Computed values

With HSE06 + SOC, we obtain for free holes in Ca4O3F2 (space group C2/m, monoclinic) a thermopower at 900 K for a doping level of 1e+18 cm⁻³ of 808 μV/K, a thermopower at 900 K for a doping level of 1e+19 cm⁻³ of 609 μV/K, a thermopower at 900 K for a doping level of 1e+20 cm⁻³ of 412 μV/K and a thermopower at 900 K for a doping level of 1e+21 cm⁻³ of 218 μV/K. With r2SCAN + SOC, we obtain for electron carriers in BaAl(BO3)F2 (space group P-62c, hexagonal) a thermopower at 900 K for a doping level of 1e+18 cm⁻³ of -537 μV/K, a thermopower at 900 K for a doping level of 1e+19 cm⁻³ of -341 μV/K and a thermopower at 900 K for a doping level of 1e+20 cm⁻³ of -160 μV/K. Calculations on holes in GaAl2Te3 (space group C2/m) with HSE06 + SOC yield a thermopower at 900 K for a doping level of 1e+18 cm⁻³ of 637 μV/K, a thermopower at 900 K for a doping level of 1e+19 cm⁻³ of 439 μV/K, a thermopower at 900 K for a doping level of 1e+20 cm⁻³ of 245 μV/K and a thermopower at 900 K for a doping level of 1e+21 cm⁻³ of 85 μV/K. With r2SCAN + SOC, we obtain for electron carriers in ordered Ba0.5Ca0.5ZrO3 (space group Imm2, orthorhombic) a thermopower at 900 K for a doping level of 1e+18 cm⁻³ of -754 μV/K, a thermopower at 900 K for a doping level of 1e+19 cm⁻³ of -556 μV/K, a thermopower at 900 K for a doping level of 1e+20 cm⁻³ of -361 μV/K and a thermopower at 900 K for a doping level of 1e+21 cm⁻³ of -182 μV/K. Calculations on electron carriers in LiSr2NH2 (space group Pnma, orthorhombic) with r2SCAN + SOC yield a thermopower at 900 K for a doping level of 1e+18 cm⁻³ of -781 μV/K, a thermopower at 900 K for a doping level of 1e+19 cm⁻³ of -583 μV/K, a thermopower at 900 K for a doping level of 1e+20 cm⁻³ of -386 μV/K and a thermopower at 900 K for a doping level of 1e+21 cm⁻³ of -195 μV/K. Calculations on free holes in SrBi6O4(PO4)4 (space group P-1, triclinic) with r2SCAN + SOC (remark: The holes are so heavy that they may hop rather than move in bands, which the calculation assumes) yield a thermopower at 900 K for a doping level of 1e+18 cm⁻³ of 812 μV/K, a thermopower at 900 K for a doping level of 1e+19 cm⁻³ of 613 μV/K, a thermopower at 900 K for a doping level of 1e+20 cm⁻³ of 415 μV/K and a thermopower at 900 K for a doping level of 1e+21 cm⁻³ of 216 μV/K. With r2SCAN + SOC, we obtain for electrons in α-NaVO3 (space group C2/c) (remark: The electrons are so heavy that they may hop rather than move in bands, which the calculation assumes) a thermopower at 900 K for a doping level of 1e+18 cm⁻³ of -913 μV/K, a thermopower at 900 K for a doping level of 1e+19 cm⁻³ of -714 μV/K, a thermopower at 900 K for a doping level of 1e+20 cm⁻³ of -516 μV/K and a thermopower at 900 K for a doping level of 1e+21 cm⁻³ of -316 μV/K. With HSE06 + SOC, we obtain for free holes in CaNbO2N (space group Pmc21, orthorhombic) a thermopower at 900 K for a doping level of 1e+18 cm⁻³ of 743 μV/K, a thermopower at 900 K for a doping level of 1e+19 cm⁻³ of 544 μV/K, a thermopower at 900 K for a doping level of 1e+20 cm⁻³ of 347 μV/K and a thermopower at 900 K for a doping level of 1e+21 cm⁻³ of 158 μV/K. Calculations on free holes in YAgSe2 (space group P212121, orthorhombic) with r2SCAN + SOC yield a thermopower at 900 K for a doping level of 1e+18 cm⁻³ of 588 μV/K, a thermopower at 900 K for a doping level of 1e+19 cm⁻³ of 391 μV/K, a thermopower at 900 K for a doping level of 1e+20 cm⁻³ of 208 μV/K and a thermopower at 900 K for a doping level of 1e+21 cm⁻³ of 101 μV/K. With r2SCAN + SOC, we obtain for free holes in SrBiGaO5 (space group C2/c, monoclinic) a thermopower at 900 K for a doping level of 1e+18 cm⁻³ of 814 μV/K, a thermopower at 900 K for a doping level of 1e+19 cm⁻³ of 618 μV/K, a thermopower at 900 K for a doping level of 1e+20 cm⁻³ of 419 μV/K and a thermopower at 900 K for a doping level of 1e+21 cm⁻³ of 221 μV/K. Calculations on free holes in SrYScTe4 (space group P2/m, monoclinic) with r2SCAN + SOC (remark: The undoped crystal's own electrons and holes change the coefficient by 10 μV/K or more up to 10¹⁸ per cm³ at 600 K and up to 10¹⁹ at 900 K, and the second set's often at heavier doping and lower temperature too. Those values hang on the gap, and on giving electrons and holes the same relaxation time. r2SCAN usually makes a gap too narrow. HSE06 gives these bands a gap of 0.73 eV) yield a thermopower at 900 K for a doping level of 1e+18 cm⁻³ of 42 μV/K, a thermopower at 900 K for a doping level of 1e+19 cm⁻³ of 212 μV/K, a thermopower at 900 K for a doping level of 1e+20 cm⁻³ of 172 μV/K and a thermopower at 900 K for a doping level of 1e+21 cm⁻³ of 62 μV/K. With r2SCAN + SOC, we obtain for electron carriers in KSmTe2 (space group R-3m, rhombohedral) a thermopower at 900 K for a doping level of 1e+18 cm⁻³ of -675 μV/K, a thermopower at 900 K for a doping level of 1e+19 cm⁻³ of -480 μV/K, a thermopower at 900 K for a doping level of 1e+20 cm⁻³ of -285 μV/K and a thermopower at 900 K for a doping level of 1e+21 cm⁻³ of -117 μV/K.